First-principles data

mBEEF predicts that Bi substituting for Ni in delta-Al3Ni2 in P-3m1 (1 in 12) has a mean density of states in a window of roughly ±0.4 eV centred on E<sub>F</sub> of 0.230 states/eV per atom.
r2SCAN gives Nb<sub>8</sub>W<sub>2</sub>Mo in C2/m a mean density of states in a window of roughly ±0.4 eV centred on E<sub>F</sub> of 0.963 states/eV per atom.